DFT results

La$_2$YAlO$_6$ (R$\bar{3}$, #148) by WC → calculated electronic band gap 4.27 eV
InBiTe$_2$ (R3m, #160) by mTASK → calculated electronic band gap 0.84 eV